Computed values

Sc<sub>8</sub>Rh (I4/mmm, No. 139) was studied in r2SCAN, where its absorption cross section per unit volume of a small sphere in water from 400 to 700 nm equals 23 μm²/μm³ and its absorption cross section per unit volume of a small sphere in water from 700 to 1350 nm equals 6.2 μm²/μm³.

Within r2SCAN, Ca3NiGa3 (C2/m) is found to have an absorption cross section per unit volume of a small sphere in water from 400 to 700 nm of 28 μm²/μm³ and an absorption cross section per unit volume of a small sphere in water from 700 to 1350 nm of 4.8 μm²/μm³.

Y<sub>5</sub>Zn<sub>4</sub>In (P4/mmm, No. 123) was studied in r2SCAN, where its absorption cross section per unit volume of a small sphere in water from 400 to 700 nm equals 15 μm²/μm³ and its absorption cross section per unit volume of a small sphere in water from 700 to 1350 nm equals 5.3 μm²/μm³.

PtAg<sub>2</sub> (P-3m1, No. 164) was studied in r2SCAN, where its absorption cross section per unit volume of a small sphere in water from 400 to 700 nm equals 24 μm²/μm³ and its absorption cross section per unit volume of a small sphere in water from 700 to 1350 nm equals 3.4 μm²/μm³.

MnFe4B2P (I4/mcm) was studied in r2SCAN, where its absorption cross section per unit volume of a small sphere in water from 400 to 700 nm equals 16 μm²/μm³ and its absorption cross section per unit volume of a small sphere in water from 700 to 1350 nm equals 5.2 μm²/μm³.

Zr2AgGa2 (P4/mbm) was studied in r2SCAN, where its absorption cross section per unit volume of a small sphere in water from 400 to 700 nm equals 15 μm²/μm³ and its absorption cross section per unit volume of a small sphere in water from 700 to 1350 nm equals 5.0 μm²/μm³.

Fr<sub>3</sub>ZnF<sub>6</sub> (Fm-3m, No. 225) was studied in r2SCAN, where its absorption cross section per unit volume of a small sphere in water from 400 to 700 nm equals 5.7 μm²/μm³ and its absorption cross section per unit volume of a small sphere in water from 700 to 1350 nm equals 5.9 μm²/μm³.

Ti<sub>3</sub>Se<sub>2</sub> (I4/mmm, No. 139) was studied in r²SCAN+rVV10, where its absorption cross section per unit volume of a small sphere in water from 400 to 700 nm equals 12 μm²/μm³ and its absorption cross section per unit volume of a small sphere in water from 700 to 1350 nm equals 6.4 μm²/μm³.